DFT results

formula  symmetry  theory  formation enthalpy [eV atom⁻¹]  experiment
SeO3  R-3c  r2SCAN  -0.2  SeO3 (P-421c): formation enthalpy = -166.9 kJ/mol (298 K)